Computed values

With r2SCAN, we obtain for a W vacancy (VW) in WSi₂ (tungsten disilicide) [#139] (remark: not checked against measurements; uses lower magnetic states in which it wasn't relaxed) a saddle-point volume minus initial-state volume for a basal-plane jump of 4.9 Å^3, a Vineyard attempt frequency in the basal plane of 360 THz and an unstable-mode frequency (magnitude) at the saddle point for a jump in the ab plane of 3.4 THz.